Calculated properties

We ran PET-OMAD-S (machine-learned potential) on PVC2 (space group P63mc) (remark: doubtful: it includes the strain energy of another functional's geometry) and found that its ΔH_f is 0.3 eV atom⁻¹.